- WMoS2Se2, sheet, +0.8% uniaxial strain along a shortest lattice vector: GGA-PBE lattice parameter a 3.275 Å, lattice constant b 5.617 Å, nearest-neighbor distance averaged over all atoms 2.459 Å, thickness t measured between outermost atomic centres 3.376 Å, shortest bond length from S to its first coordination sphere 2.415 Å, maximum distance from S to its first-shell neighbors 2.427 Å
- NbW2Mo2 (Cm), +1.2% biaxial strain in the (001) plane: GGA-PBE average volume per atom 17 Å³ per atom
- TiTaSiGe (Pmmn), -1.2% biaxial strain in the (100) plane: r²SCAN average volume per atom 15 Å³ per atom
- Mg3AsH3 (Pm-3m, no. 221): HSE06@PBE calculated band gap 2.8 eV